First-principles data

TaNbN<sub>2</sub> (P-6)
functional: GGA-PBEsol
DOS within ~0.4 eV of E<sub>F</sub>: 0.118 states/eV per atom

Al<sub>8</sub>C<sub>3</sub>Sn<sub>3</sub> (C2/m)
functional: r²SCAN
remark: doubtful
DOS within ~0.4 eV of E<sub>F</sub>: 0.224 states/eV per atom

InNaO (P4/mmm)
functional: revPBE
DOS within ~0.4 eV of E<sub>F</sub>: 0.241 states/eV per atom
highest Γ-point phonon frequency of the simulation cell: 300.0 cm^-1

simple cubic Sb
functional: r2SCAN+SOC
DOS within ~0.4 eV of E<sub>F</sub>: 0.456 states/eV per atom

MgCo<sub>6</sub>Ge<sub>6</sub> (P6/mmm), +1.5% equibiaxial strain in (0001)
functional: GGA-PBEsol
DOS within ~0.4 eV of E<sub>F</sub>: 0.564 states/eV per atom
elastic strain energy: 6.035 meV/atom
average in-plane stress (σ<sub>xx</sub> + σ<sub>yy</sub>)/2 (tensile > 0): 5.120 GPa

Ti<sub>8</sub>C<sub>5</sub> (R-3m), uniaxial strain ε = +1.5% along [0001]
functional: GGA-PBE
DOS within ~0.4 eV of E<sub>F</sub>: 0.520 states/eV per atom
elastic strain energy: 2.339 meV/atom
stress along the uniaxial loading direction (positive for tension): 3.989 GPa

InCuO (Cmme), under 15 GPa
functional: LAK
DOS within ~0.4 eV of E<sub>F</sub>: 0.241 states/eV per atom

Cr<sub>3</sub>MoO<sub>12</sub> (Cmmm)
functional: DFT-LDA
remark: doubtful
DOS within ~0.4 eV of E<sub>F</sub>: 0.463 states/eV per atom

Fe<sub>2</sub>OF<sub>3</sub> (Cmcm), -1% equibiaxial strain in (001)
functional: GGA-PBE
remark: not the ground state
DOS within ~0.4 eV of E<sub>F</sub>: 0.696 states/eV per atom
spin polarization near E<sub>F</sub>: -81.23 %
maximum local spin moment: 3.954 μ_B
elastic strain energy: 1.447 meV/atom
average in-plane stress (σ<sub>xx</sub> + σ<sub>yy</sub>)/2 (tensile > 0): -1.519 GPa

Sr<sub>3</sub>CrN<sub>3</sub> (P6<sub>3</sub>/m), uniaxial strain ε = +3% along [1-100]
functional: PBE+rVV10L
DOS within ~0.4 eV of E<sub>F</sub>: 0.259 states/eV per atom

Cr<sub>5</sub>P<sub>4</sub>I<sub>4</sub> (P3m1), +3% equibiaxial strain in (0001)
functional: r²SCAN
DOS within ~0.4 eV of E<sub>F</sub>: 0.247 states/eV per atom
spin polarization near E<sub>F</sub>: 72.61 %
maximum local spin moment: 3.211 μ_B

Sn<sub>2</sub>Mo<sub>2</sub>S<sub>3</sub>Te<sub>5</sub> (Pm)
functional: r²SCAN
remark: doubtful
DOS within ~0.4 eV of E<sub>F</sub>: 0.317 states/eV per atom